Calculated properties

the study of a defect (r2SCAN, against HSE06's band edges) gives interstitial H in YTa3N6 [P21/m] a ΔEf of the defect at midgap under optimal growth conditions for its formation of 0.19 eV.